DFT results

r²SCAN run on amorphous InGaZnO4 (cooled at 270 K/ps), In atom (bonded to 5 O; 3.71 Å from the defect) at interstitial H (charge +1; as a hydroxyl; nearest metals Zn at 2.5 Å, Ga at 2.6 Å, In at 2.6 Å, Zn at 2.9 Å and In at 3.1 Å) (remark: not checked against measurements; a learned potential made the glass; without the cell's charged background, about 0.2 eV higher per unit of positive charge; with the core hole its sign may differ) finished: initial-state In 1s binding-energy shift (relative to its element's mean in the defect-free film) = -0.08 eV, initial-state In 1s binding-energy shift (relative to the same atom without the defect) = -0.05 eV